First-principles data

According to r²SCAN, TmCd3 (space group Cmcm) has a density of 9.35 g/cm3, a decomposition energy (negative if stable) of 7 meV/atom and a density of states at the Fermi energy of 0.45 per eV per atom.
According to r²SCAN, ThCrP (space group P4/nmm, no. 129) has a calculated Eg of 0.00 eV.
At the GGA-PBE level, K2MgSnSe4 (space group I-42m, no. 121) shows a V/N of 29.4 Å³/atom.
At the HSE06 level, LiGdW2O8 (space group P2/c, no. 13) shows a largest atom-resolved magnetic moment of 6.87 Bohr magnetons, a μ_0M_s of 0.00 T and an energy of the lowest non-ferromagnetic order relative to the ferromagnetic state of 0.0 meV per magnetic atom.
At the r2SCAN+U+rVV10 level, Rb4Mn3Br12 (space group C2/m, no. 12) (remark: the magnetic order is undecided) shows a largest atom-resolved magnetic moment of 4.51 Bohr magnetons, a μ_0M_s of 0.06 T and an energy of the lowest non-ferromagnetic order relative to the ferromagnetic state of -0.9 meV per magnetic atom.
At the r2SCAN+rVV10 level, La3TiBi5 (space group P6_3/mcm, no. 193) shows a density of 9.43 g/cm3, a decomposition energy (negative if stable) of -19 meV/atom, a cohesion energy of 4.34 eV per atom and a density of states at the Fermi energy of 0.33 per eV per atom.
At the GGA-PBE level, NaSrLuCl6 (space group R3, no. 146) shows a calculated Eg of 5.57 eV.
At the GGA-PBEsol level, AuCdSn3 (space group R-3m, no. 166) shows a density of 7.70 g/cm3 and a density of states at the Fermi energy of 0.28 per eV per atom.